LiHfNS in R-3m by DFT-r2SCAN => incompressibility 108 GPa
K3AuSn4 in Pmmn by DFT-r2SCAN => ρ_calc 4.50 g/cm³, decomposition energy ΔEd (compound minus competing phases) -42 meV per atom, energy of cohesion 2.76 eV atom⁻¹
Li3NiFe2F12 in I41md by r²SCAN+U => heat of formation -2.65 eV atom⁻¹
Al17Mo4S32 in Cmm2 by DFT-r2SCAN => cell volume per atom 18.0 Å³/atom
CdIr2Se4 in Fd-3m, non-spin-polarized by DFT-r2SCAN => cell volume per atom 22.1 Å³/atom
WP2 in C2/m by DFT-PBE => ρ_calc 9.16 g/cm³, decomposition energy ΔEd (compound minus competing phases) 13 meV per atom, energy of cohesion 5.51 eV atom⁻¹, electronic density of states at the Fermi level N(EF) 0.28 per eV per atom; vs observed: density 9.3 g/cm³ (α)
Hf3Ta2Ir3 in P63/mcm by DFT-PBEsol => magnetization M 0.00 μB per atom
CaLa2TiO6 in P21/c by DFT-PBE => heat of formation -3.28 eV atom⁻¹
PdPt3Al2 in P21/m, non-spin-polarized by DFT-PBE => incompressibility 194 GPa
NH4MnF3 in P-4m2 by r²SCAN+rVV10 => heat of formation -1.63 eV atom⁻¹
Cs3MnI5 in I4/mcm by r²SCAN+rVV10 => calculated band-gap energy 3.26 eV
CsAuAs2 in R-3 by DFT-HSE06 => calculated smallest direct gap 1.29 eV
Nb13Sb3 in Fm-3 by DFT-PBE => shear elastic modulus 76 GPa, elastic modulus (E) 198 GPa
MnSnF4 in I41md by PBE+U => cell volume per atom 16.6 Å³/atom
KCuS in P4/nmm by DFT-r2SCAN => ρ_calc 3.67 g/cm³, decomposition energy ΔEd (compound minus competing phases) 125 meV per atom, energy of cohesion 3.31 eV atom⁻¹
Zr2Nb2Pb2C3 in P-3m1 by DFT-r2SCAN => ρ_calc 8.69 g/cm³, energy of cohesion 6.46 eV atom⁻¹, electronic density of states at the Fermi level N(EF) 0.324 per eV per atom